{"formula": "Sc₂GeSb", "sg": "R3̄m, rhombohedral", "case": "in the unit cell of Sc₂SnSb", "xc": "r²SCAN+rVV10", "density of states within about 0.2 eV of the Fermi level [states/eV per atom]": 0.537, "mean Fermi velocity [10⁵ m/s]": 5.174}
{"formula": "ordered AlP₀.₈As₀.₂", "sg": "I4̄m2, tetragonal", "case": "uniaxial strain ε = -3.6% along [100]", "xc": "r²SCAN", "lowest optical phonon at the zone centre (negative if imaginary) [cm⁻¹]": 88.51, "mean lattice thermal conductivity at 300 K [W/(m K)]": 52.80, "lattice thermal conductivity across the c axis at 300 K [W/(m K)]": 62.35, "mean lattice thermal conductivity at 300 K with a single isotope of each element [W/(m K)]": 52.80}
{"formula": "In₂Al₂NP₃", "sg": "Amm2, orthorhombic", "xc": "PBEsol", "energy of formation [eV/atom]": -0.33}
{"formula": "lanthanum tantalate (LaTaO₄)", "sg": "Cmc2₁, orthorhombic", "xc": "DD-RSH-CAM", "calculated smallest direct gap [eV]": 6.389}
{"formula": "Fe₃N₂", "sg": "I4/mmm, tetragonal", "case": "uniaxial strain ε = +1.5% along [100]", "xc": "WC", "remark": "not the ground state", "density of states within about 0.4 eV of the Fermi level [states/eV per atom]": 1.176, "largest spin moment on one atom [μB]": 2.423}
{"formula": "GeSi10C", "sg": "P3m1", "case": "-0.75% biaxial strain in the (11-20) plane", "xc": "PBEsol", "volume [Å³/atom]": 18.4}
{"formula": "Hf₆PtAl₂", "sg": "P6̄2m, hexagonal", "case": "under 8 GPa", "xc": "HSE06", "calculated band gap [eV]": 0.00}
{"formula": "Al₄Se₃SH₄", "sg": "P1, triclinic", "xc": "r²SCAN+D3(BJ)", "remark": "doubtful", "hole mass (harmonic mean over directions) [m_e]": 2.519}